First-principles data

diffusion of the interstitial N along the coincidence interface of RuAl(110) with O-terminated α-quartz SiO2(0001), matched at 10:6 surface cells, rotated by 0°, SiO2 strained by 1.1% and -1%
functional: RPBE
remark: the same calculation in r2SCAN missed its lab check; an idealized interface; not relaxed in its magnetic state; the interface was relaxed in a higher electronic state
segregation energy relative to the same defect in bulk RuAl (negative = favourable): -1.49 eV